Computed values

amorphous 1:2:1 indium-gallium-zinc oxide, Ga atom (bonded to 5 O at 1.83 to 2.08 Å), quenched sample no. 1, free of defects
functional: LAK on r²SCAN geometries
remark: such values missed their lab check; a learned potential made the glass
⁷¹Ga quadrupole coupling constant (C_Q): -17.9 MHz

amorphous InGaZnO4, Ga atom (bonded to 4 O; 3.34 Å from the defect) at an O vacancy holding one H (charge +1; as H on metal; the missing O was bonded to 1 In, 1 Ga and 2 Zn; nearest metals Ga at 1.9 Å, Zn at 2.3 Å, Zn at 2.4 Å, In at 2.5 Å and Zn at 3.2 Å)
functional: LAK on r²SCAN geometries
remark: such values missed their lab check; a learned potential made the glass
⁷¹Ga quadrupole coupling constant (C_Q): 6.8 MHz

a-Ga2O3, Ga atom (bonded to 4 O; 3.16 Å from the defect) at an O vacancy (charge 0; the missing O was bonded to 3 Ga; nearest metals Ga at 1.3 Å, Ga at 1.7 Å, Ga at 3.0 Å, Ga at 3.2 Å and Ga at 3.3 Å)
functional: r2SCAN
remark: such values missed their lab check; a learned potential made the glass; includes a lasting rearrangement of the glass
⁷¹Ga quadrupole coupling constant (C_Q): 19.0 MHz
asymmetry parameter η of the electric field gradient tensor: 0.29

a-InGaO (In:Ga = 1:1), Ga atom (bonded to 4 O; 3.48 Å from the defect) at an O vacancy holding one H (charge -1; as H on metal; the missing O was bonded to 3 In; nearest metals In at 1.7 Å, In at 1.9 Å, In at 2.4 Å, Ga at 3.4 Å and In at 3.4 Å)
functional: r2SCAN
remark: such values missed their lab check; a learned potential made the glass; metals trap two of the electrons, and in HSE06 such forms are almost never as stable as charge +1
⁷¹Ga quadrupole coupling constant (C_Q): 21.7 MHz
asymmetry parameter η of the electric field gradient tensor: 0.67

amorphous In-Ga-Zn oxide (In:Ga:Zn = 1:3:2), Ga atom (bonded to 4 O at 1.82 to 1.91 Å), defect-free, quenched sample 3
functional: LAK on r²SCAN geometries
remark: such values missed their lab check; a learned potential made the glass; the sign means little, as η is near 1
⁷¹Ga quadrupole coupling constant (C_Q): 19.0 MHz

a-InGaO (In:Ga = 2:1), Ga atom (neighbours O at 1.83, 1.87 and 1.88 Å; H at 1.54 Å; nearest metal In at 3.22 Å; 1.54 Å from the defect) at interstitial H (charge -1; as H on metal; nearest metals Ga at 1.5 Å, Ga at 2.6 Å, Ga at 2.9 Å, In at 2.9 Å and In at 3.3 Å)
functional: r2SCAN
remark: such values missed their lab check; a learned potential made the glass; usually not the lowest form at this charge; includes a lasting rearrangement of the glass; the sign means little, as η is near 1
⁷¹Ga quadrupole coupling constant (C_Q): -22.5 MHz
asymmetry parameter η of the electric field gradient tensor: 0.90

a-GaZnO (Ga:Zn = 2:1), Ga atom (bonded to 4 O; 2.37 Å from the defect) at interstitial H (charge -1; as a hydroxyl; nearest metals Ga at 2.4 Å, Zn at 2.4 Å, Ga at 2.7 Å, Ga at 2.9 Å and Ga at 2.9 Å)
functional: LAK on r²SCAN geometries
remark: such values missed their lab check; a learned potential made the glass; metals trap two of the electrons, and in HSE06 such forms are almost never as stable as charge +1; includes a lasting rearrangement of the glass
⁷¹Ga quadrupole coupling constant (C_Q): 16.8 MHz

amorphous In-Ga oxide (In:Ga = 1:5), Ga atom (bonded to 4 O; 3.73 Å from the defect) at an O vacancy holding one H (charge +1; as H on metal; the missing O was bonded to 3 Ga; nearest metals Ga at 1.8 Å, Ga at 1.8 Å, Ga at 2.2 Å, Ga at 3.5 Å and Ga at 3.9 Å)
functional: LAK on r²SCAN geometries
remark: such values missed their lab check; a learned potential made the glass
⁷¹Ga quadrupole coupling constant (C_Q): 15.0 MHz

a-GaZnO (Ga:Zn = 1:1), Ga atom (bonded to 4 O; 3.68 Å from the defect) at an O vacancy (charge +2; the missing O was bonded to 1 Ga and 2 Zn; nearest metals Ga at 1.8 Å, Zn at 2.1 Å, Zn at 2.2 Å, Ga at 3.2 Å and Zn at 3.5 Å)
functional: HSE06 on r²SCAN geometries
remark: such values missed their lab check; a learned potential made the glass
⁷¹Ga quadrupole coupling constant (C_Q): -21.9 MHz

amorphous 1:1:2 indium-gallium-zinc oxide, Ga atom (bonded to 4 O; 3.70 Å from the defect) at an O vacancy holding one H (charge +1; as H on metal; the missing O was bonded to 2 Ga and 1 Zn; nearest metals Ga at 1.8 Å, Ga at 2.1 Å, Ga at 3.2 Å, Zn at 3.4 Å and Zn at 3.4 Å)
functional: r2SCAN
remark: such values missed their lab check; a learned potential made the glass; includes a lasting rearrangement of the glass
⁷¹Ga quadrupole coupling constant (C_Q): 10.0 MHz
asymmetry parameter η of the electric field gradient tensor: 0.52

amorphous 1:3:6 indium-gallium-zinc oxide, Ga atom (bonded to 4 O; to 5 O without the defect; 1.84 Å from the defect) at an O vacancy (charge +2; the missing O was bonded to 1 Ga and 2 Zn; nearest metals Ga at 1.8 Å, Zn at 2.6 Å, Zn at 3.0 Å, Zn at 3.3 Å and Zn at 3.5 Å)
functional: LAK on r²SCAN geometries
remark: such values missed their lab check; a learned potential made the glass; includes a lasting rearrangement of the glass
⁷¹Ga quadrupole coupling constant (C_Q): -12.4 MHz

amorphous In-Ga-Zn oxide (In:Ga:Zn = 4:2:3), Ga atom (bonded to 4 O; 2.80 Å from the defect) at interstitial H (charge -1; as H on metal; nearest metals In at 1.9 Å, Ga at 2.0 Å, Ga at 2.1 Å, Ga at 2.8 Å and Zn at 3.4 Å)
functional: LAK on r²SCAN geometries
remark: such values missed their lab check; a learned potential made the glass; usually not the lowest form at this charge
⁷¹Ga quadrupole coupling constant (C_Q): 16.2 MHz

a-GaZnO (Ga:Zn = 5:1), Ga atom (bonded to 4 O; 3.20 Å from the defect) at an O vacancy holding two H (charge 0; as two H on metals; the missing O was bonded to 2 Ga and 2 Zn; nearest metals Zn at 1.8 Å, Ga at 2.0 Å, Ga at 2.1 Å, Zn at 2.3 Å and Ga at 3.3 Å)
functional: LAK on r²SCAN geometries
remark: such values missed their lab check; a learned potential made the glass
⁷¹Ga quadrupole coupling constant (C_Q): 14.2 MHz